Simulation summary

LiRhIn2 in Fm-3m by DFT-LDA => density of states N(E) averaged over approximately E_F ± 0.2 eV 0.377 states/eV per atom, Fermi velocity averaged over the Fermi surface 8.865 10⁵ m/s
NiAuPb2 in P-3m1, (10-10) in-plane biaxial strain of -1.2% by GGA-PBEsol => density of states N(E) averaged over approximately E_F ± 0.2 eV 0.552 states/eV per atom, Fermi velocity averaged over the Fermi surface 6.966 10⁵ m/s, energy difference ΔE with respect to the unstrained lattice 2.497 meV atom⁻¹, mean in-plane normal stress in the tension-positive convention -1.529 GPa
W2GaC in P63/mmc, at 4.5 GPa by HSE => density of states N(E) averaged over approximately E_F ± 0.2 eV 0.405 states/eV per atom
SrAgO2 in P4/mmm, +0.8% [001] uniaxial strain by GGA-PBEsol => density of states N(E) averaged over approximately E_F ± 0.2 eV 0.156 states/eV per atom, Fermi velocity averaged over the Fermi surface 8.207 10⁵ m/s, energy difference ΔE with respect to the unstrained lattice 0.382 meV atom⁻¹, uniaxial normal stress (compression negative) 1.049 GPa
L12 AgCu3 in Pm-3m, on the lattice of PdCu3 by HSE => density of states N(E) averaged over approximately E_F ± 0.2 eV 0.287 states/eV per atom
SrMgZnGa2 in I-4m2, at 3 GPa by optB88-vdW => density of states N(E) averaged over approximately E_F ± 0.2 eV 0.411 states/eV per atom
Pd4PtAg4 in I4/mmm, -2% [001] uniaxial strain by r²SCAN => density of states N(E) averaged over approximately E_F ± 0.2 eV 0.451 states/eV per atom, energy difference ΔE with respect to the unstrained lattice 1.111 meV atom⁻¹, uniaxial normal stress (compression negative) -1.196 GPa
PtTe in R-3m, +1.2% [1-100] uniaxial strain by DFT-LDA => density of states N(E) averaged over approximately E_F ± 0.2 eV 0.471 states/eV per atom, Fermi velocity averaged over the Fermi surface 7.885 10⁵ m/s
Ti6Al2N in Fm-3m by GGA-PBEsol => density of states N(E) averaged over approximately E_F ± 0.2 eV 1.344 states/eV per atom, G_VRH 34.26 GPa, isotropic Young's modulus in the Voigt–Reuss–Hill (VRH) scheme 95.23 GPa, elastic tensor component C11 151.4 GPa, elastic tensor component C12 140.6 GPa, elastic tensor component C44 90.07 GPa
CaScRh2 in P4/mmm by OFR2 (remark: doubtful) => density of states N(E) averaged over approximately E_F ± 0.2 eV 0.406 states/eV per atom, Fermi velocity averaged over the Fermi surface 6.295 10⁵ m/s
YPd6Sb in P4/mmm by r2SCAN+SOC => density of states N(E) averaged over approximately E_F ± 0.2 eV 0.419 states/eV per atom
ordered Ti2Si0.5Sn0.5 in C2/m, in the unit cell of Ti4AlSn by HSE => density of states N(E) averaged over approximately E_F ± 0.2 eV 0.572 states/eV per atom
YCuAl in C2/m, on the lattice of YCuZn by vdW-DF2 => density of states N(E) averaged over approximately E_F ± 0.2 eV 0.643 states/eV per atom
MgLa4Zn in P4/mmm by HSE => density of states N(E) averaged over approximately E_F ± 0.2 eV 0.955 states/eV per atom
Zr3Cu2 in I4/mmm, at 4 GPa by r²SCAN => density of states N(E) averaged over approximately E_F ± 0.2 eV 0.710 states/eV per atom
Ti4ZnInN2 in P-6m2 by r²SCAN => density of states N(E) averaged over approximately E_F ± 0.2 eV 0.460 states/eV per atom